Crystal  Method  Remark  Result
interface of KNbO₃ with Bi₀.₅La₀.₅LuO₃ (substrate: PbSnO₃(001))  a dielectric-dependent hybrid + SOC  -  valence-band edge of KNbO3 above that of Bi0.5La0.5LuO3 -0.633 eV; computed bandgap of KNbO₃ 2.75 eV; computed bandgap of Bi0.5La0.5LuO3 3.89 eV
interface of β-Al₀.₂₅In₀.₂₅Ga₁.₅O₃ with β-Al₁.₅In₀.₂₅Ga₀.₂₅O₃ (substrate: β-Al₀.₅Ga₁.₅O₃(2̄01))  a dielectric-dependent hybrid + SOC  this method failed a lab check: barrier for holes  valence-band edge of β-Al₀.₂₅In₀.₂₅Ga₁.₅O₃ above that of β-Al₁.₅In₀.₂₅Ga₀.₂₅O₃ 0.311 eV
interface of LaGa₀.₂₅Al₀.₇₅O₃ with Sr₀.₅Ba₀.₅TiO₃ (substrate: SrTiO₃(001))  a dielectric-dependent hybrid + SOC  -  valence-band edge of LaGa0.25Al0.75O3 above that of Sr0.5Ba0.5TiO3 -0.229 eV; computed bandgap of LaGa0.25Al0.75O3 5.48 eV; computed bandgap of Sr0.5Ba0.5TiO3 3.30 eV
β-Al0.75In0.25GaO3/β-Al1.5Ga0.5O3 on β-AlGaO3(−201)  a dielectric-dependent hybrid + SOC  this method failed a lab check: barrier for holes  valence-band edge of β-Al₀.₇₅In₀.₂₅GaO₃ above that of β-Al₁.₅Ga₀.₅O₃ 0.512 eV
interface of BiAlO₃ with NaSbO₃ (substrate: LSAT(001))  a dielectric-dependent hybrid + SOC  -  valence-band edge of BiAlO₃ above that of NaSbO₃ 1.32 eV; computed bandgap of BiAlO₃ 2.88 eV; computed bandgap of NaSbO₃ 3.63 eV
interface of AgNbO₃ with NaSb₀.₅Ta₀.₅O₃ (substrate: Ba₀.₅Pb₀.₅TiO₃(001))  a dielectric-dependent hybrid + SOC  -  valence-band edge of AgNbO3 above that of NaSb0.5Ta0.5O3 1.23 eV; computed bandgap of AgNbO₃ 2.27 eV; computed bandgap of NaSb0.5Ta0.5O3 4.85 eV
interface of Ga₀.₄₃₇₅Al₀.₅₆₂₅N with Ga₀.₈₇₅Al₀.₁₂₅N (substrate: GaN(0001))  HSE06 + SOC  this method failed a lab check: barrier for holes  valence-band edge of Ga0.4375Al0.5625N above that of Ga0.875Al0.125N -0.233 eV
interface of β-Ga₂O₃ with β-In₀.₅Al₁.₅O₃ (substrate: β-Al₀.₅Ga₁.₅O₃(001))  a dielectric-dependent hybrid + SOC  this method failed a lab check: barrier for holes  valence-band edge of β-Ga2O3 above that of β-In0.5Al1.5O3 0.206 eV
interface of AlSb₀.₇₅As₀.₂₅ with Zn₀.₇₅Hg₀.₂₅Te (substrate: GaAs₀.₁₂₅Sb₀.₈₇₅(110))  HSE06 + SOC  -  valence-band edge of AlSb0.75As0.25 above that of Zn0.75Hg0.25Te -0.00933 eV; computed bandgap of AlSb0.75As0.25 1.48 eV; computed bandgap of Zn0.75Hg0.25Te 1.28 eV
Al0.8125Ga0.1875N/Al0.1875Ga0.8125N on AlN(0001)  HSE06 + SOC  this method failed a lab check: barrier for holes  valence-band edge of Al₀.₈₁₂₅Ga₀.₁₈₇₅N above that of Al₀.₁₈₇₅Ga₀.₈₁₂₅N -0.646 eV
In0.125Al0.75Ga0.125N/AlN on AlN(10−10)  HSE06 + SOC  this method failed a lab check: barrier for holes  valence-band edge of In₀.₁₂₅Al₀.₇₅Ga₀.₁₂₅N above that of AlN 0.477 eV
interface of AlP₀.₁₂₅As₀.₈₇₅ with Ge (substrate: ZnSe₀.₉₃₇₅Te₀.₀₆₂₅(110))  HSE06 + SOC  -  valence-band edge of AlP0.125As0.875 above that of Ge -1.30 eV; computed bandgap of AlP0.125As0.875 1.97 eV; computed bandgap of Ge 0.641 eV